Computed values

crystal; space group; method; energy of formation [eV per atom]
tetragonal Fe2MnAl; P4/mmm; r²SCAN; -0.1
trigonal LaAu3C3; P3m1; r²SCAN; -0.4
monoclinic MoPNSe3; C2/m; r2SCAN+rVV10; -0.4
Cu2VS2; P-3m1; r2SCAN+rVV10; -0.6
In2AlAsP2; I-4m2; r2SCAN+rVV10; -0.5
VTc; Pm-3m; r²SCAN; -0.5
monoclinic LaMo2O6; P2_1; r2SCAN+U; -2.5
tetragonal PaZrOs; I4mm; r²SCAN; -0.2
Mn7Ir; Fm-3m; r²SCAN; -0.2
triclinic TaC2O6; P-1; r2SCAN+rVV10; -2.0
monoclinic Cu2TiO4; C2/c; r²SCAN; -1.7
monoclinic BeGe2P2; P2; r2SCAN+rVV10; -0.2
orthorhombic Mg3TaO5; Pmma; r²SCAN; -2.9
RuIrTaSe6; Pmn21; r2SCAN+rVV10; -0.6
monoclinic TiNbCrMnNi; Cm; r²SCAN; -0.1
monoclinic Mg3VO4; P2/c; HSE; -2.7